formula & symmetry & functional & atomic volume [Å3/atom] \\
\hline
AgCsP$_2$O$_6$ & P2$_1$/c & DFT (r2SCAN) & 16.5 \\